Simulation summary

Task: estimate the DFT-PBEsol result for the Po_Te defect in a sheet of TeSe₂ (1 of 12 replaced) (remark: doubtful).
Answer: E_vac − E_VBM 5.31 eV

Q: What does DFT-PBEsol give for the monoclinic SrTeO₄(0 1 0) surface in P2/c (film 12.1 angstroms in thickness)?
A: The E_vac − E_VBM is 5.73 eV.

Q: What does DFT-PBEsol give for the orthorhombic BaSe₃(0 0 1) surface in Cmcm (film 11.7 angstroms in thickness)?
A: The E_vac − E_VBM is 4.54 eV.

Task: estimate the HISS result for the monoclinic SrSbS₂I(1 1 0) surface in P2₁/m (film 4.2 angstroms in thickness).
Answer: E_vac − E_VBM 6.75 eV

Task: estimate the r2SCAN+D3(BJ)-ATM result for the (11-20) surface of GaAl3N3As in P3m1 (6.5 Å film).
Answer: E_vac − E_VBM 4.76 eV

Q: What does DFT-r2SCAN give for the trigonal KNaPH(112̄0) surface in P3m1 (film 14.9 angstroms in thickness)?
A: The E_vac − E_VBM is 2.86 eV.

Task: estimate the DFT (LDA) result for the monoclinic Cd₂ZnS₂Te(0 1 0) surface in Cm (film 6.2 angstroms in thickness).
Answer: E_vac − E_VBM 5.76 eV

Task: estimate the DFT-PBEsol result for the tetragonal Rb₂TiCl₄Br₂(1 0 0) surface in I4/mmm (film 10.7 angstroms in thickness).
Answer: E_vac − E_VBM 6.67 eV